First-principles data

optB88-vdW//rev-vdW-DF2 predicts that the reaction HfCpCl3* + H* → HfCl3* + CpH* on Si-terminated HfSi(210) (axes b < c < a) (remark: the same calculation in rev-vdW-DF2 missed its lab check; only an estimate, as no saddle converged) has a reaction barrier referenced to the separately adsorbed reactants of 2.42 eV.